Compound & Symmetry & System & measured & Method & Remark & Result \\
\hline
Hf$_2$S$_6$Ti & P-31m, trigonal & free-standing 2D crystal, 1-layer & - & DFT-HSE06 & - & electron affinity 5.17 eV \\
Hf3Pb & Pm-3m & - & - & BEEF-vdW & - & density of states within about 0.4 eV of the Fermi level 1.085 states/eV per atom; shear modulus (Hill average) 43.16 GPa; Young's modulus (Hill average) 113.8 GPa; elastic constant C11 129.4 GPa; elastic constant C12 92.47 GPa; elastic constant C44 75.26 GPa \\
In3Te4 & R-3m & - & - & HSE06+D3(BJ) & - & density of states within about 0.4 eV of the Fermi level 0.195 states/eV per atom \\
WFePt2 & P4/mmm & (110) surface, 7.7 Å film & - & r2SCAN+rVV10 & - & theoretical band gap 0.00 eV \\
FePd$_4$Ti & Cmmm, orthorhombic & neutral titanium-site vacancy, 36-atom supercell & - & DFT-PBEsol & - & density of states within about 0.4 eV of the Fermi level 0.779 states/eV per atom; spin polarisation near the Fermi level -43.62 %; net spin moment of the cell 17.16 μB; largest spin moment on one atom 2.927 μB \\
Ge$_7$SbSi$_{16}$ & C2/m, monoclinic & small pair separation & - & DFT-HSE06 & - & theoretical widest gap near the Fermi level 0.487 eV; theoretical gap between filled and empty levels 0.000 eV \\
In$_4$Ir$_2$Y$_3$ & P-6, hexagonal & neutral hydrogen interstitial, 27-atom cell, μ$_i$ = μ$_i$(pure element) & - & MACE-MPA-0 (machine-learned potential) & - & formation energy -0.42 eV \\
AgMg$_3$Sr$_4$ & P4/mmm, tetragonal & (110) slab, 5.7 Å thick film & - & r2SCAN+rVV10 & doubtful & density of states within about 0.2 eV of the Fermi level 0.984 states/eV per atom \\
Pb2CdO2I2 & - & sheet & - & DFT-r2SCAN & - & ionization energy 5.92 eV \\
S$_2$Se$_2$Te$_2$W$_3$ & Imm2, orthorhombic & - & - & DFT-HSE06 & - & theoretical band gap 0.45 eV \\
MnP-type platinum monosilicide & - & iron at the platinum position, 1/16 substitution & - & DFT-r2SCAN & - & substitution energy 0.70 eV \\
Be$_2$MgS$_3$ & Cc, monoclinic & (010) slab, 5.5 Å thick film & - & WC & - & electron affinity 2.76 eV \\
TiS2 & I41/amd & - & TiS2 (C6 (CdI2 type), P-3m1): optical gap 0.7 eV (298 K, near-stoichiometric, slightly Ti-rich) & DFT-HSE06 & - & theoretical widest gap near the Fermi level 0.215 eV; theoretical gap between filled and empty levels 0.215 eV \\
Ag$_2$HgS$_4$Si & Pmn2$_1$, orthorhombic & indium at the mercury position, 1/4 substitution & - & DFT-r2SCAN & - & substitution energy -0.12 eV \\
Na$_3$NbSe$_4$ & I-43m, cubic & neutral antisite niobium on the sodium sublattice, 32-atom supercell & - & DFT-HSE06 & - & theoretical widest gap near the Fermi level 0.624 eV; theoretical gap between filled and empty levels 0.405 eV; net spin moment of the cell 2 μB; largest spin moment on one atom 1.140 μB \\
Al$_4$CuRh$_3$ & Pmmm, orthorhombic & neutral antisite aluminum on the rhodium sublattice (site 1 of 2), 32-atom cell, μ$_i$ = μ$_i$(pure element) & - & PET-OMAD-S (machine-learned potential) & - & formation energy 2.25 eV \\
rock-salt InAs & Fm-3m & Mo substituting for In, 1 in 16 & - & r2SCAN+rVV10 & doubtful & substitution energy 0.85 eV \\
cobalt(II) pyrovanadate (Co$_2$V$_2$O$_7$) & C2/m, monoclinic & - & - & HSEsol & - & largest spin moment on one atom 2.692 μB \\
MoTi & Pmmn, orthorhombic & (100) slab, 6.6 Å thick film & - & DFT-HSE06 & - & density of states within about 0.2 eV of the Fermi level 0.970 states/eV per atom \\
TiTaO4 & P2/c & (010) surface, 16.9 Å film & - & DFT-PBEsol & - & net magnetic moment 0.17 μB/atom \\
Ni$_4$PdTi & F-43m, cubic & iron at the palladium position, 1/4 substitution & - & MACE-MPA-0 (machine-learned potential) & - & substitution energy 0.64 eV \\
(11-20) Y2SnC surface & P6_3/mmc & slab thickness = 3.6 Å & - & DFT (LDA) & doubtful & density of states within about 0.2 eV of the Fermi level 0.180 states/eV per atom \\
N$_4$TiZr$_3$ & P-1, triclinic & - & - & HISS & - & density of states within about 0.4 eV of the Fermi level 0.315 states/eV per atom \\
Pb4Sn3Se2Te5 & Cm & Na substituting for Pb (site 4 of 4), 1 in 12 & - & DFT-HSE06 & - & theoretical widest gap near the Fermi level 0.605 eV; theoretical gap between filled and empty levels 0.000 eV \\